First-principles data

Calculations on a Zn atom (bonded to 4 O; 2.66 Å from the defect) at interstitial H (charge -1; as a hydroxyl; nearest metals In at 2.5 Å, Zn at 2.7 Å, In at 2.7 Å, In at 2.8 Å and Zn at 3.1 Å) in a-InGaZnO (In:Ga:Zn = 3:1:1) with r2SCAN (remark: such values missed their lab check; a learned potential made the glass; it may ionize in a larger cell; metals trap two of the electrons, and in HSE06 such forms are almost never as stable as charge +1) yield a ⁶⁷Zn quadrupolar coupling constant C_Q of 21.6 MHz and an asymmetry parameter η of the electric field gradient tensor of 0.68.
With LAK on r2SCAN geometries, we obtain for a Zn atom (bonded to 4 O; 3.53 Å from the defect) at an O vacancy holding one H (charge +1; as H on metal; the missing O was bonded to 1 In, 1 Ga and 2 Zn; nearest metals Zn at 2.0 Å, Zn at 2.0 Å, In at 2.2 Å, Ga at 2.5 Å and Zn at 3.4 Å) in a-InGaZnO (In:Ga:Zn = 1:1:2) (remark: such values missed their lab check; a learned potential made the glass) a ⁶⁷Zn quadrupolar coupling constant C_Q of 18.6 MHz.
With LAK on r2SCAN geometries, we obtain for a Zn atom (with a share of the trapped electrons; neighbours O at 1.98, 2.05 and 2.23 Å; nearest metal In at 2.66 Å; 1.99 Å from the defect) at an O vacancy holding one H (charge -1; as H on metal; the missing O was bonded to 2 In, 1 Ga and 1 Zn; nearest metals In at 1.9 Å, Ga at 1.9 Å, Zn at 2.0 Å, In at 2.7 Å and Ga at 3.6 Å) in InGaZnO4 (amorphous, quench rate = 270 K/ps) (remark: such values missed their lab check; a learned potential made the glass; it may ionize in a larger cell; metals trap two of the electrons, and in HSE06 such forms are almost never as stable as charge +1) a ⁶⁷Zn quadrupolar coupling constant C_Q of 16.3 MHz and an asymmetry parameter η of the electric field gradient tensor of 0.64.
With HSE06 on r2SCAN geometries, we obtain for a Zn atom (bonded to 4 O; 2.45 Å from the defect) at interstitial H (charge -1; as a hydroxyl; nearest metals Zn at 2.4 Å, Ga at 2.5 Å, Zn at 2.6 Å, Ga at 2.7 Å and Zn at 2.7 Å) in a-InGaZnO (In:Ga:Zn = 1:2:1) (remark: such values missed their lab check; a learned potential made the glass; it may ionize in a larger cell; metals trap two of the electrons, and in HSE06 such forms are almost never as stable as charge +1) a ⁶⁷Zn quadrupolar coupling constant C_Q of 16.9 MHz.